First-principles data

At the HSE06 on r2SCAN geometries level, an O atom (bonded to 2 In, 1 Ga and 1 Zn; 3.65 Å from the defect) at an O vacancy holding one H (charge +1; as H on metal; the missing O was bonded to 1 Ga and 3 Zn; nearest metals Ga at 1.8 Å, Zn at 1.9 Å, Zn at 2.9 Å, Zn at 3.1 Å and Ga at 3.3 Å) in amorphous InGaZnO4 (cooled at 3 K/ps) (remark: such values missed their lab check; a learned potential made the glass; includes a lasting rearrangement of the glass) shows a NQCC C_Q for ¹⁷O of 2.12 MHz.